Simulation summary

Compound, Symmetry, Case, Functional, Remark, Result
a-SiO2 (4.1 OH/nm²), -, "etch step (*O)3SiF + CF2(g) → (*O)2SiF-CF2-*O (CF2 inserting into the Si-O back bond), at a site with one Si that starts bonded to F at 1.56, O at 1.61, O at 1.62 and O at 1.63 Å, whose 1.61 Å bond breaks, 1.45 nm² cell", r2SCAN+rVV10, "one patch of a glass that a learned potential made; one site of one small amorphous model; the surface is metastable, as it has a lower form", equilibrium length of the product's new Si-C bond 1.89 Å; equilibrium length of the product's new O-C bond 1.37 Å
AlSb, F-43m, "slip by 1/2[1-10] on (111), in the shuffle set, under 2% tensile biaxial strain in the plane", LDA on r2SCAN geometries, not checked against measurements, unstable stacking fault energy γ_usf with relaxation only normal to the slip plane 899 mJ/m²
bulk GaAs (F-43m) in which Se substitutes for 6.25% of the As (N_Se = 1.4×10²¹ cm⁻³), -, "periodic array of neutral dopants, at the undoped r2SCAN lattice, no spin-orbit coupling", r2SCAN meta-GGA, not checked against measurements, "root-mean-square matrix element for electron scattering by dopants, multiplied by the cell volume, at wavevector transfer 1.11 Å⁻¹ and 0.41 eV from the band edge 41 eV Å³"
amorphous phase of InGaZnO4 (270 K/ps quench), -, "Zn atom (bonded to 4 O at 1.92 to 2.09 Å), defect-free, quenched sample 2", LAK on r2SCAN geometries, "such values missed their lab check; a learned potential made the glass; the sign means little, as η is near 1", ⁶⁷Zn C_Q 23.7 MHz
aqueous oxidation of the Ge-H bond of GeH(GeH3)2-H (a cluster model of germanium) by H2O2 with F⁻, -, "3 further explicit waters, etchant at 1 mol/L, its parts already together, one-step oxidation", ωB97M-V/C-PCM//B3LYP-D4, "this method missed its lab check; probably too high, as this functional overestimates saddles with a long O-O bond", "Gibbs energy of the transition state relative to the separated reactants (Ge-O forms, H-O forms, Ge-H breaks, O-O breaks and H transfer, 25 °C) 170.2 kJ/mol"
hcp Ru(0001) / 7 atomic planes of Ti-terminated rock-salt TiN(111) / hcp Ru(0001) junction, -, "listed from the bottom up, matched at 9:7:9 surface cells, strained by up to 1.6%, each crystal's close-packed rows turned from the last one's by 19° then 19°", r2SCAN meta-GGA, this method missed its lab check; an idealized interface, "thermodynamic work of adhesion, upper ruthenium on TiN 5.13 J m⁻²"
hydroxylated monoclinic HfO2(-111) slab carrying 2.3 bridging and 2.3 terminal OH groups per square nanometer, -, "band of the bend of OH bonded to Hf (one mode per cell) at the reacting site after the step (O)2HfCl2* + H2O → (O)2HfCl(OH)* + HCl (earlier: HfCl4 binds at O-H and loses Cl as HCl, then the grafted group loses Cl as HCl to another O-H), 1.3 nm² cell", rev-vdW-DF2, such values missed their lab check in r2SCAN+rVV10; the product may have lower forms, vibrational frequency in the harmonic approximation 680 1/cm
interstitial F in amorphous In-Ga-Zn oxide (In:Ga:Zn = 5:1:6), -, "at a site where it rests at charge -1 as a fluoride ion, with F bonded to Zn at 2.06 Å, Zn at 2.10 Å, Fermi level at the conduction band minimum, against ½F2", DD-PBE0, a learned potential made the glass; not checked against measurements; one site in one model, formation energy in charge state -1 -3.14 eV
amorphous In-Ga-Zn oxide (In:Ga:Zn = 1:1:4), -, "Zn atom (neighbours O at 1.90, 1.94 and 2.07 Å; nearest metal Zn at 2.76 Å; 1.7 Å from the defect) at an O vacancy (charge +1; the missing O was bonded to 1 In and 3 Zn; nearest metals Zn at 1.7 Å, Zn at 1.7 Å, Zn at 1.9 Å, In at 2.4 Å and Ga at 3.6 Å)", r2SCAN meta-GGA, not checked against measurements; a learned potential made the glass; the isotropic part lacks core polarization; this form is never the stable one in HSE06, contact hyperfine coupling to the Zn-67 nucleus 56.3 MHz; principal ⁶⁷Zn hyperfine coupling constant of smallest magnitude 46.2 MHz; principal ⁶⁷Zn HFCC (middle in magnitude) 53.8 MHz; largest-magnitude principal value of the ⁶⁷Zn hyperfine tensor 68.9 MHz
formation of CH3CH2O* and H* from CH3CH2OH* on the Ru(0001) slab with EtCp preadsorbed at a surface density of 1.9 nm⁻², -, 1.59 nm² cell, rev-vdW-DF2, not checked against measurements, "reaction energy relative to isolated adsorbed species, without coadsorbate interactions -0.76 eV"
a Si dangling bond (backed by two Si and one O) near the interface of HfO2/SiO2 on Si(001), -, "0.5 Å into the Si from interface 4, the lower (001) face of Si against SiO2, total charge 0, reaction: Si-H + H2S → Si-SH + H2", HISS, one path at one site in one model; not checked against measurements, "energy of the reaction's starting structure, taking the isolated uncharged passivated site plus H2S in vacuum as zero -0.37 eV; relative energy of the transition structure (zero: neutral passivated defect alone + gaseous H2S) 1.42 eV"
Ni, Fm-3m, "Ni vacancy at the 1/2⟨110⟩ edge dislocation, Burgers vector 1/2⟨110⟩, line along ⟨112⟩, glide plane (111), one defect per 8.7 Å of line", RPBE, the same calculation in r2SCAN missed its lab check, dislocation binding energy Eb (Eb > 0 means attraction) 0.41 eV
"isolated Cd atom on defective free-standing ML 1H-TaS2 (one V_S, upper S sublayer)", -, where it lands from below, rev-vdW-DF2, the same calculation in r2SCAN+rVV10 missed its lab check, "vertical displacement from the sheet midplane, upward positive -2.21 Å"
gas-phase dissociative ionization e⁻ + Sn(iPr) → Sn + iPr⁺ + 2 e⁻, -, -, r2SCAN-D4//ωB97X-D3(BJ), not checked against measurements; an atom's spin-orbit lowering may be too small, thermodynamic threshold energy at 0 K 9.10 eV
diamond cubic Si, Fd-3m, "S on Si's site next to Se on Si's site, charge 0, atom: S with 3 Si at 2.30 Å, part of the defect", PBEsol ΔSCF on r2SCAN geometries, "such values missed their lab check, which had only other elements; one k-point can split like atoms by about 0.3 eV; less sure, as charge may have moved towards the hole", S 2p XPS chemical shift vs. S on the Si site (q = 0) -0.49 eV
SiCl3CH3 adsorbed on Si-terminated TiSi2(111) (Strukturbericht C54), -, -, r2SCAN+rVV10//rev-vdW-DF2, the same calculation in rev-vdW-DF2 missed its lab check, "energy of adsorption (negative = exothermic) -0.40 eV; formation energy (gas-phase reference states: CH4, SiH4, HCl, H2) -2.89 eV"